First-principles data

Q: What does PBEsol on HSE06 geometries give for a Be–Zn defect pair ($\mathrm{Be_{Al}}$–$\mathrm{Zn_{Al}}$) in aluminium nitride (AlN) (charge -1, spin 1/2, about Cs symmetry, nucleus: N with 3 Al at 1.85 to 1.88 Å and 1 Zn at 1.98 Å, 3.36 Å from the atom with the most spin, mean of 2 alike)?
A: The isotropic ¹⁴N hfcc is 1.22 MHz, the dipolar hyperfine coupling T of ¹⁴N (A∥ = A$_{iso}$ + 2T) is 2.30 MHz, the e²Qq/h (¹⁴N) is 0.87 MHz and the spin density integrated over the atom's Voronoi cell is 0.044 electrons.

Task: estimate the DD-PBE0 on HSE06 geometries result for Ir at an interstitial site in β-trisilicon tetranitride (charge 0, spin 1/2, about C1 symmetry, nucleus: N with 3 Si at 1.74 to 1.79 Å and 1 Ir at 2.43 Å, 2.43 Å from the atom with the most spin).
Answer: isotropic ¹⁴N hfcc 29.0 MHz, dipolar hyperfine coupling T of ¹⁴N (A∥ = A$_{iso}$ + 2T) 6.62 MHz, e²Qq/h (¹⁴N) -1.38 MHz and spin density integrated over the atom's Voronoi cell 0.123 electrons

Q: What does PBEsol on HSE06 geometries give for a Sc–vacancy defect pair ($\mathrm{Sc_{Ga}}$–$\mathrm{V_{Ga}}$) in gallium(III) nitride (GaN) (charge 0, spin 3/2, about Cs symmetry, nucleus: N with 3 Ga at 1.94 to 1.95 Å, 3.61 Å from the atom with the most spin)?
A: The isotropic ¹⁴N hfcc is 8.04 MHz, the dipolar hyperfine coupling T of ¹⁴N (A∥ = A$_{iso}$ + 2T) is 9.72 MHz, the e²Qq/h (¹⁴N) is 2.47 MHz and the spin density integrated over the atom's Voronoi cell is 0.655 electrons.

Q: What does PBEsol on HSE06 geometries give for a F–N defect pair ($\mathrm{F_{O}}$–$\mathrm{N_{O}}$) in zircon-type ZrSiO$_4$ (charge +1, spin 1/2, about Cs symmetry, nucleus: N with 1 Si at 1.74 Å and 2 Zr at 2.22 to 2.30 Å, part of the defect and with the most spin)?
A: The isotropic ¹⁴N hfcc is 17.4 MHz, the dipolar hyperfine coupling T of ¹⁴N (A∥ = A$_{iso}$ + 2T) is 35.2 MHz, the e²Qq/h (¹⁴N) is 5.21 MHz and the spin density integrated over the atom's Voronoi cell is 0.792 electrons.

Task: estimate the DD-PBE0 on HSE06 geometries result for a C–S defect pair ($\mathrm{C_{B}}$–$\mathrm{S_{N}}$) in cubic boron nitride (charge +1, spin 1/2, about C3v symmetry, nucleus: N with 4 B at 1.53 to 1.58 Å, 4.39 Å from the atom with the most spin, mean of 3 alike).
Answer: isotropic ¹⁴N hfcc 4.20 MHz, dipolar hyperfine coupling T of ¹⁴N (A∥ = A$_{iso}$ + 2T) 0.45 MHz and spin density integrated over the atom's Voronoi cell 0.010 electrons

Task: estimate the r2SCAN on HSE06 geometries result for N on O's site next to N on O's site in Si2N2O [Cmc21] (charge +1, spin 1/2, about Cs symmetry, nucleus: N with 3 Si at 1.70 to 1.73 Å, 2.75 Å from the atom with the most spin, mean of 2 alike) (remark: in a test radical the isotropic part was over 25% off the all-electron value).
Answer: isotropic ¹⁴N hfcc 3.21 MHz and dipolar hyperfine coupling T of ¹⁴N (A∥ = A$_{iso}$ + 2T) 1.15 MHz

Task: estimate the HSE06 hybrid DFT result for a N–Y defect pair ($\mathrm{N_{O}}$–$\mathrm{Y_{Ti}}$) in anatase titania [I4$_1$/amd] (charge +1, spin 1/2, about Cs symmetry, nucleus: N with 1 O at 1.34 Å, 2 Ti at 1.98 to 2.13 Å and 1 Y at 2.42 Å, part of the defect and with the most spin).
Answer: isotropic ¹⁴N hfcc 25.5 MHz, dipolar hyperfine coupling T of ¹⁴N (A∥ = A$_{iso}$ + 2T) 35.3 MHz, spin density integrated over the atom's Voronoi cell 0.679 electrons, atomic s spin population ρ$_s$ (PAW sphere) 0.017 electrons and integrated p spin density inside the atomic PAW sphere 0.451 electrons

Q: What does DD-PBE0 on HSE06 geometries give for a N–vacancy defect pair ($\mathrm{N_{O}}$–$\mathrm{V_{O}}$) in rutile germanium oxide [P4$_2$/mnm] (charge 0, spin 1/2, about C2v symmetry, nucleus: N with 3 Ge at 1.80 to 1.88 Å, part of the defect, 4.37 Å from the atom with the most spin) (remark: this charge is never the stable one)?
A: The isotropic ¹⁴N hfcc is 46.1 MHz, the dipolar hyperfine coupling T of ¹⁴N (A∥ = A$_{iso}$ + 2T) is 3.52 MHz, the e²Qq/h (¹⁴N) is -5.39 MHz and the spin density integrated over the atom's Voronoi cell is 0.075 electrons.